[r²SCAN] AgPt2S4 [P2/m]: CBM effective mass = 0.33 m₀
[r2SCAN+rVV10] Tl2PbCeSe4 (thallium lead cerium selenide) [P2/m]: CBM effective mass = 16.00 m₀
[r²SCAN] Zr(AsO4)F [C2/m]: CBM effective mass = 1.80 m₀
[r²SCAN] Ba3Ca3Cr2N8 (barium calcium chromium nitride) [P212121]: CBM effective mass = 1.80 m₀
[r2SCAN+rVV10] Cu2WS4 [P-42m]: CBM effective mass = 1.10 m₀
[r2SCAN+rVV10] Pb3S2Cl2 [C2/m]: CBM effective mass = 0.55 m₀
[r2SCAN+rVV10] Na-Sr-Bi compound NaSrBi [P-62m]: CBM effective mass = 0.10 m₀
[r2SCAN+rVV10] KCuMgSe2 (potassium copper magnesium selenide) [P2/c]: CBM effective mass = 0.55 m₀
[r²SCAN] Ba3Tb2IrO9 (barium terbium iridium oxide) [P-3m1]: CBM effective mass = 2.40 m₀
[r2SCAN+rVV10] CdPuCl6 (cadmium plutonium chloride) [C2/m]: CBM effective mass = 11.00 m₀
[r²SCAN] LiSr4B3N6 [Im-3m]: CBM effective mass = 0.40 m₀
[r²SCAN] LiLa2TcO6 (lithium lanthanum technetium oxide) [P21/c]: CBM effective mass = 3.50 m₀
[r2SCAN+rVV10] LaPrI6 (lanthanum praseodymium iodide) [Amm2]: CBM effective mass = 1.20 m₀
[r2SCAN+U] Li4MnNb2WO12 [P1]: CBM effective mass = 1.10 m₀
[r²SCAN] KYbO2 [P63/mmc]: CBM effective mass = 15.00 m₀
[r2SCAN+U+rVV10] Li4VI6F [Cm]: CBM effective mass = 15.00 m₀
[r2SCAN+rVV10] PtBrCl3 [Cc]: CBM effective mass = 3.50 m₀
[r2SCAN+rVV10] Na3La2SmS6 (sodium lanthanum samarium sulfide) [C2/m]: CBM effective mass = 0.62 m₀
[r²SCAN] NiAs-type MgSe: CBM effective mass = 0.38 m₀
[r2SCAN+U] CsCaCrF6 (cesium calcium chromium fluoride) [Imma]: CBM effective mass = 1.60 m₀
[r2SCAN+rVV10] Y2MgTe4 [Fd-3m]: CBM effective mass = 0.35 m₀
[r²SCAN] CuScF5 (copper scandium fluoride) [C2/c]: CBM effective mass = 35.00 m₀
[r2SCAN+rVV10] C2H12O4S [P21/c]: CBM effective mass = 3.90 m₀
[r²SCAN] tysonite-type BiF3: CBM effective mass = 2.30 m₀